Compound & Space group & System & Theory & Theoretical width of the largest electronic gap close to EF [eV] & Theoretical energy separation between the highest filled and lowest empty states [eV] \\
\hline
Ga2Al4P3As3 & P3m1 & Hg substituting for Al (site 4 of 4), 1 in 16 & HSE & 1.812 & 0.000 \\
Ge1 Sn4 Te5 & I4, No. 79 & Pb atom occupying a Ge lattice site, 1 out of 4 & r²SCAN & 0.637 & 0.637 \\